[HSE06 band edges on the r2SCAN+rVV10 line-up] ferroelectric Pca2_1 ZrO2(001) film sandwiched between C-terminated TaC(111) electrodes under short-circuit conditions, monodomain film of 8 cation layers, rocksalt TaC electrodes strained to the film lattice, sharp interfaces, P relative to cubic fluorite (remark: this method missed its lab check; an electrode reconstructed): electron Schottky barrier height with polarization pointing away from the interface = 2.43 eV, n-type Schottky barrier with polarisation pointing towards the interface = 2.44 eV, Schottky barrier for holes Φ_Bp (P away from the contact) = 3.17 eV, hole SBH at the interface on the head side of the polarization vector = 3.16 eV